First-principles data

* AlGaNb₂Zr₂ (No. 63): r2SCAN meta-GGA average bond length from Al to its 9 closest atoms 2.828 angstrom
* AlGa₃Nb₄Zr₄ (No. 38): r2SCAN meta-GGA average bond length from Al to its 9 closest atoms 2.823 angstrom